DFT results

At the r2SCAN+rVV10 level, As in Cmce, orthorhombic (remark: doubtful: it relaxed to a cell whose proportions differ from the given one's by over 8%) shows a Voigt–Reuss–Hill shear modulus of 18.06 GPa, an E_VRH of 45.54 GPa and a Poisson's ratio (Hill) of 0.261. Experimentally, As (R-3m) has a Young's modulus of 39 GPa.